Simulation summary

compound, symmetry, case, theory, remark, result
vapor-phase reaction of Ni(CH2CHCH2)2 with SiH3N(CH3)2 to form Ni(CH2CHCH2)(N(CH3)2) and SiH3CH2CHCH2, -, -, transition-state theory with Eckart tunneling on r2SCAN-D4//ωB97X-D3(BJ) (ωB97X-V for some structures), not checked against measurements; another path may be far faster, "log10 of the rate constant in cm³ molecule⁻¹ s⁻¹ (100 °C, high-pressure limit) -33.5; log10 of the rate constant in cm³ molecule⁻¹ s⁻¹ (200 °C, high-pressure limit) -29.9; log10 of the rate constant in cm³ molecule⁻¹ s⁻¹ (300 °C, high-pressure limit) -27.5; log10 of the rate constant in cm³ molecule⁻¹ s⁻¹ (400 °C, high-pressure limit) -25.8"
GaF3 (amorphous), -, "ligand transfer F* + TiCl4 → Cl* + TiFCl3, which hands Cl to a top Ga atom (originally bonded to 5 F), 1.39 nm² surface cell", RPBE//r2SCAN+rVV10, r2SCAN+rVV10 missed its lab check on barriers; a higher saddle may lie on the way; a ligand has nearly transferred in the adsorbed state; a lower path may exist; a more strongly bound state lies off this path; one site of one small amorphous model; the barrier may be largely the molecule's release from another site; the saddle may be that of another motion, "overall barrier (largest rise from any state to a later one, desorption included) 0.23 eV"
a Si vacancy near the interface of SiO2 on Si0.75Ge0.25(110) strained to Si, -, "0.8 Å into the Si0.75Ge0.25 from interface 2, at a site bonded to 1 O + 3 Si", TASK, one site in one model; one charge is only metastable; includes a wider rearrangement of the stack; its rebonding leaves an atom further out short of a bond; not converged with the cell's size; the same calculation in HSE06 missed its lab check, transition level above valence band of Si0.75Ge0.25 (+2/+1) -0.51 eV; transition level above valence band of Si0.75Ge0.25 (+2/0) -0.96 eV; transition level above valence band of Si0.75Ge0.25 (+1/0) -1.41 eV
cubic Rh, "Fm-3m, No. 225", "cleavage along a (111) plane doped with Re at Rh sites, Re in the uncleaved crystal, Re areal density 4.0 nm⁻², i.e. 1 per 4 primitive 2D cells, uncharged cell, interlayer spacing 2.19 Å at the cut", r2SCAN, r2SCAN probably overstates the clean faces' magnetism, Bader charge of Re 0.61 e; shortest Re-Rh distance 2.665 Å; expansion normal to the sheet 0.04 Å
gaseous Sc(NHMe)3⁻, -, "doublet, anion of: tris(methylamido)scandium", ωB97X-D3(BJ), the ion is at best metastable, Hirshfeld charge on the Sc atom 0.10 e; Hirshfeld charge on each methylamido ligand -0.36 e; Hirshfeld spin population on the Sc atom 0.89; Hirshfeld spin population on each methylamido ligand 0.04
tetragonal GeO2, -, P substituting for O, DD-RSH-CAM, -, "distance from the P atom to its nearest neighbour, O (charge +7) 1.52 Å; displacement of the P atom from the lattice site (charge +7) 1.68 Å"
amorphous Si3N4 at surface coverages of 4.3 nm⁻² for NH2 and 4.3 nm⁻² for NH, -, "band of the scissor of NH2 bonded to Si (2 modes per cell) at the reacting site after the step N-H* + Hf(NMe2)4 → N-Hf(NMe2)3* + HNMe2, cell area 1.2 nm²", PBEsol, "such values missed their lab check in r2SCAN+rVV10; one small patch, and a learned potential made the glass; the product may have lower forms", harmonic wavenumber (intensity-weighted mean) 1462 cm-1
cubic OsSi, "Pm-3m, No. 221", "substrate-free layer, 0.42 nm thick, parallel to the (111) plane, 5 atomic planes, top and bottom surfaces terminated by silicon", PBEsol + non-self-consistent spin-orbit coupling on rescaled r2SCAN geometries, -, density of states at the Fermi level 0.867 states/(eV atom)
solid Zr(C6H6NO)2(OiPr)2 (C6H6NO has SMILES Cc1cccc([O-])n1), -, "hypothetical molecular crystal, P21/c, primitive cell containing 8 f.u., structure prototype: the Ti analog", r2SCAN-D4//rev-vdW-DF2, the same calculation in rev-vdW-DF2 missed its lab check on differences between like compounds, static sublimation energy (no vibrations) 121.4 kJ/mol; sublimation enthalpy at 298 K (estimated as the static energy minus 2RT) 116.4 kJ/mol; D4 dispersion part of the static sublimation energy 77.2 kJ/mol
hydroxylated (001) face of monoclinic-phase HfO2 bearing 7.6 bridging OH groups per square nanometer, -, "Al atom (in CH3AlCl; bonded to C and Cl, and to 3 O of the surface) of the adsorbed product of the step O-H* + AlMe2Cl → O-AlMeCl* + CH4, at a coverage of 0.95/nm²", r2SCAN+rVV10, the product may have lower forms, bond length Al-C 1.96 Å; bond length Al-Cl 2.36 Å; shortest bond length Al-O (to the surface) 1.82 Å; longest bond length Al-O (to the surface) 1.98 Å; height above the adsorbate-free surface's top heavy atom 0.7 Å
Cl at the coincidence interface of Ru(0001) with two sheets of graphene, -, "solute coverage of one atom per 0.82 nm², surface unit cells matched 13:16, relative rotation 13.9°, -1% and -1% strain on graphene", r2SCAN+rVV10, "the same calculation in r2SCAN missed its lab check; an idealized interface, with no sites tried inside the graphene", Rice-Wang change in the work of separation per solute atom (negative if embrittling) (solute on the graphene fracture surface) -0.18 eV; change in the work of separation per area (solute on the graphene fracture surface) -0.04 J/m²
orthorhombic RhSi, "Pnma, No. 62", "Cl interstitial, alternative low-energy site, Cl kicks out a host Si atom and occupies its site, coordinated by 6 Rh and 1 Si, 0.48 Å from the nearest ideal Si position, with host Si displaced off-lattice", r2SCAN, not checked against measurements, "relative energy (above r2SCAN's most stable site, which has Cl next to 4 Rh and 3 Si, host Si displaced off the lattice sites; without zero-point energy) 0.04 eV"
oxidation of the Si-Ge bond in the SiGe cluster model Si(OH)2F-GeH3 by aqueous peracetic acid, -, "microsolvated by 3 additional H2O, c(etchant) = 1 mol/L, oxidation in multiple steps", ωB97M-V/C-PCM//B3LYP-D4, this method missed its lab check, "Gibbs energy of the reactant complex relative to the separated reactants (25 °C) 14.6 kJ/mol; Gibbs energy of the first transition state relative to the separated reactants (Si-O forms and H transfer, 25 °C) 56.6 kJ/mol; Gibbs energy of the intermediate relative to the separated reactants (adduct, 25 °C) 56.3 kJ/mol; Gibbs energy of the second transition state relative to the separated reactants (Ge-O forms, Si-Ge breaks, O-O breaks and H transfer, 25 °C) 71.7 kJ/mol; Gibbs energy of the product complex relative to the separated reactants (25 °C) -455.8 kJ/mol"
"AlN(10-10), with one F on each top Al and one H on each top N", -, "etch step *AlF + *N + HF(g) + H2O(g) → *AlF-F + *N-H + H2O(g), where F is shared with Al (HF splitting its H-F bond over AlF and N, with H2O as the proton's relay), 0.93 nm² cell", r2SCAN+rVV10, -, zero-point correction to the activation barrier (from the adsorbed state) -0.06 eV; zero-point correction to the transition-state energy (relative to the separated reactants) 0.12 eV; zero-point correction to the co-adsorption energy of both molecules before reaction 0.18 eV; zero-point correction to the reaction energy (from the separated reactants to the separated products) 0.08 eV
orthorhombic NiSi, "Pnma, No. 62", "vacancy-mediated migration of Os, Ni-substitutional, in a pair with V_Ni, axes chosen so that c > a > b, rich limits at Δμi = 0 or zero vacancy formation energy, whichever is reached first, without other compounds", PBEsol on r2SCAN geometries, the same calculation in r2SCAN missed its lab check; diffusion in real samples may be far faster, activation energy of diffusion with equilibrium vacancies (Ni-rich) 5.02 eV; activation energy of diffusion with equilibrium vacancies (Si-rich) 3.84 eV
Cl at the coincidence interface of Ru(0001) with N-terminated WC-type TaN(0001), -, "one solute atom per 1.01 nm², matched at 16:13 surface cells, rotated by 13.9°, TaN strained by 2.2% and 2.2%", r2SCAN, "not checked against measurements; an idealized interface, with no sites tried inside the TaN; the fracture surfaces are metastable", free-surface segregation energy from a substitutional site in bulk Ru (negative if bound) (solute on the TaN fracture surface) -7.51 eV